{"compound": "N_O close to the interface of the a-SiO2/a-InGaZnO4 heterostructure, model no. 2", "system": "in the amorphous InGaZnO4, 3.5 Å away from interface 1", "method": "HISS", "remark": "one site in one model; shallow levels aren't counted; the defect moves or rebonds away from this site; includes a wider rearrangement of the stack", "thermodynamically stable charge state with EF at the valence band maximum of amorphous InGaZnO4 [e]": 7}
{"compound": "interstitial O atom in the vicinity of the a-Al2O3/a-InGaZnO4 interface", "system": "1.5 Å into the amorphous InGaZnO4 from interface 2, bonded to 1 In + 2 O at charge +2, bonded to 1 Al + 1 Ga + 1 In + 1 Zn at charge -2", "method": "HSE06", "remark": "one site in one model; shallow levels aren't counted; includes a wider rearrangement of the stack; its depth differs with its charge", "thermodynamically stable charge state with EF at the valence band maximum of amorphous InGaZnO4 [e]": 2, "charge state of lowest formation energy at the conduction band minimum of amorphous InGaZnO4 [e]": -2}